| Formula | Space group | System | Method | Remark | Result |
|---|---|---|---|---|---|
| ordered Ga0.5Al0.5BN2 | Amm2, orthorhombic | - | DFT-PBEsol | - | volume 8.2 Å³/atom |
| ZrV2GaN | Cmcm, orthorhombic | - | DFT (r2SCAN) | - | density 6.844 g/cm³; mean distance to the nearest neighbour 2.203 Å; lattice constant a 2.962 Å; lattice constant b 10.27 Å; lattice constant c 8.831 Å; mean distance from Zr to its 2 nearest neighbours 2.244 Å |
| LaAsS2 | Cm | - | DFT-PBEsol | - | mean distance from the La site to its 6 nearest neighbours 2.856 Å |
| MoTeS4 | P2/m, monoclinic | (100) in-plane biaxial strain of +3% | OFR2 | - | density of states within about 0.2 eV of the Fermi level 0.222 states/eV per atom; spin polarisation near the Fermi level 98.97 %; largest spin moment on one atom 1.818 μB |
| Nb2CSe2 | R-3m, rhombohedral | - | HSE06+D3(BJ) | - | computed band gap 0.00 eV |
| ordered Hf0.5Zr0.5SiO4 | I-4, tetragonal | (001) in-plane biaxial strain of -1.2% | DFT (r2SCAN) | - | volume 9.7 Å³/atom |
| AgTe2 | C2/c | - | DFT-PBEsol | - | density 7.783 g/cm³; mean distance to the nearest neighbour 2.902 Å; lattice constant a 7.204 Å; lattice constant b 12.54 Å; lattice constant c 7.275 Å; β of the conventional cell 109.4 ° |
| MgLu2SiO6 | R-3, rhombohedral | - | WC | doubtful | hole mass (harmonic mean over directions) 0.946 m_e |